- dried amorphous SiO2, with strained, exposed Si and 1.4 free OH per nm², Si atom (bonded to 3 C and N) of intact adsorbed SiMe3(NEt2), coverage 0.69 per nm²: r2SCAN+rVV10 (remark: one small patch, and a learned potential made the glass; the surface is metastable, as it has a lower form) d_min(Si–C) 1.85 angstrom, longest Si–C bond length 1.87 angstrom, r(Si-N) 1.87 angstrom, height h above the top non-H atom of the adsorbate-free slab 1.0 angstrom